1. one Sn atom on free-standing monolayer 1T-PtSe2 with two Se vacancies, one in each face and as close as they can be, at its deepest site: r²SCAN+rVV10 distance of the atom from the monolayer mid-plane 1.15 Å, net atomic charge of Sn from Bader analysis 0.95 e, Hirshfeld moment on Sn 0.00 μB, total magnetic moment 0.0 μB, shortest tin–platinum distance 2.52 Å
2. polar orthorhombic (Pca21) ZrO2 with Ga on 6.25% of the cation sites and compensating vacancies on 1.56% of the O sites, (001) film at -2% biaxial strain, one quasi-random Zr30Ga2O63 cell, uniform polarization reversal with the polar and spacer layers swapping roles: r²SCAN+rVV10 (remark: not checked against measurements; probably an upper bound) energy barrier to polarisation reversal, ΔEb 37.2 meV per formula unit
3. cristobalite-like GeSe2 (#122), Ag_{i}: DD-RSH-CAM (remark: a lower state may be missing; less sure for a partly filled d or f shell; this method missed its lab check) (+/-) defect level above the top of the valence band 2.25 eV, (+/-) defect level below the bottom of the conduction band 0.60 eV
4. (V_O + 2H) defect near the interface of SiO2 on the polar surfaces of GaN, 1.4 Å into the amorphous SiO2 from interface 2, the N face, (000-1), of GaN against SiO2: r2SCAN (remark: one site in one model; the passivant doesn't stay bonded at the defect; a nearby site is lower; a lower state of another sort isn't counted; includes a wider rearrangement of the stack; the same calculation in HSE06 missed its lab check) (+4/+2) charge transition level above the VBM of GaN 0.51 eV